DFT results

TlCuThSe<sub>3</sub> (Cmcm, no. 63) by r2SCAN meta-GGA => D<sub>calc</sub> 7.33 g/cm3, energy relative to competing phases -36 meV/atom, atomization energy per atom 4.49 eV atom⁻¹
VCo<sub>4</sub>Be<sub>3</sub> (Im-3m, no. 229) by r2SCAN meta-GGA => D<sub>calc</sub> 6.98 g/cm3, energy relative to competing phases 67 meV/atom, atomization energy per atom 4.56 eV atom⁻¹, total density of states (TDOS) at E<sub>F</sub> 0.41 per eV per atom
ScNiSi3 (Cmmm) by r2SCAN+rVV10 => D<sub>calc</sub> 4.16 g/cm3, energy relative to competing phases -26 meV/atom, atomization energy per atom 5.37 eV atom⁻¹, total density of states (TDOS) at E<sub>F</sub> 0.24 per eV per atom; vs experiment: ScNiSi3 (Amm2): density 4.09 g/cm³ (measured density)
Th<sub>7</sub>Te<sub>12</sub> (P-6, no. 174) by r2SCAN+rVV10 => D<sub>calc</sub> 8.86 g/cm3, energy relative to competing phases -44 meV/atom, atomization energy per atom 5.38 eV atom⁻¹, total density of states (TDOS) at E<sub>F</sub> 0.28 per eV per atom
Ti36B (P-3m1), no spin by r2SCAN meta-GGA => D<sub>calc</sub> 4.55 g/cm3, atomization energy per atom 4.72 eV atom⁻¹, total density of states (TDOS) at E<sub>F</sub> 0.802 per eV per atom
Li<sub>2</sub>CaGeSe<sub>4</sub> (I-42m, no. 121) by r2SCAN meta-GGA => D<sub>calc</sub> 3.98 g/cm3, energy relative to competing phases 19 meV/atom, atomization energy per atom 3.64 eV atom⁻¹
MgNbOF<sub>5</sub>·4H<sub>2</sub>O (P2<sub>1</sub>, no. 4) by r2SCAN+U+rVV10 => D<sub>calc</sub> 2.59 g/cm3, energy relative to competing phases 4 meV/atom
In<sub>8</sub>Ir(PF<sub>6</sub>)<sub>7</sub>F<sub>6</sub> (P-1, no. 2), spin polarization neglected by r2SCAN meta-GGA => D<sub>calc</sub> 3.94 g/cm3, atomization energy per atom 3.96 eV atom⁻¹